Meep, on r²SCAN+U with the gap of HSE06 predicts that monoclinic NbV₃O₁₀ (Pc, monoclinic) has a wire-grid extinction ratio (ER) at λ = 248 nm of 55.0 dB and a WGP transmittance at 248 nm of 40 %.
Boltzmann equation in r²SCAN+U predicts that tetragonal PbV₄O₉ (P4/n, tetragonal) (temperature: 300) has a mean relative phonon linewidth at room temperature (r2SCAN+U) of 1.8 % and a κ_C/(κ_P + κ_C) at room temperature (r2SCAN+U phonon BTE) of 11.11 %.
r2SCAN meta-GGA gives tetragonal AgCuHgGeTe₄ (I-4, tetragonal) a modulus of rigidity of 18 GPa and an E of 47 GPa.
r2SCAN meta-GGA gives trigonal AlWSiON₃ (P3m1, trigonal) a magnetic moment of 0.00 μB per atom.